Computed values

K₃Cr₄F₁₂ (Amm2) was studied in r²SCAN+U, where its maximum on-site magnetic moment equals 3.17 μB, its magnetization equals 0.64 T, its magnitude of the spin polarisation of the Fermi-level density of states equals 100 % and its FM stabilisation energy against the most favourable competing order equals 10.3 meV per magnetic atom.